| Compound | Space group | Case | Theory | Substitution energy [eV] |
|---|---|---|---|---|
| monoclinic Zr2O2TeS | P21 | Br(S), 1 in 4 | PET-OMat-S+D3(BJ) (machine-learned potential) | 0.57 |